r²SCAN gives the neutral V_Ni defect (next to 2 Ca and 10 Ni) in CaNi₈ intermetallic in I4/mmm, No. 139 (27-atom simulation cell) an average outward breathing displacement of the defect's nearest neighbours of -0.022 Å and a maximum host-atom displacement Δr_max of 0.284 Å.
r²SCAN predicts that VCrIrSi (vanadium chromium iridium silicide) in F4̄3m, No. 216 (remark: doubtful: it includes the strain energy of another functional's geometry) has a formation energy from the elements of -0.5 eV per atom.
PBEsol gives Bi₄SiGeO₁₀ in Cm, No. 8 a photon energy at which the absorption coefficient reaches 10 μm⁻¹ of 3.968 eV, a power reflection coefficient at 589 nm of 17.97 %, a refractive index at 589 nm of 2.471, an extinction coefficient κ (λ = 589 nm) of 0.000, a refractive index at 193 nm of 2.479 and an extinction coefficient κ (λ = 193 nm) of 1.482.
PET-OMat-S (machine-learned potential) gives W2Ru6SiGe3 in I4mm a shear modulus (VRH average) of 97.54 GPa, an aggregate Young's modulus Y (VRH) of 258.2 GPa, a max. Γ phonon freq. (computed cell) of 308.8 1/cm, an excess enthalpy over a mechanical mixture of P4/mmm WRu₃Si₂ and P4/mmm WRu₃Ge₂ of 9.051 meV atom⁻¹, a Poisson's ratio (Hill) of 0.324 and a polycrystalline longitudinal elastic wave velocity vl of 5.575 km s⁻¹.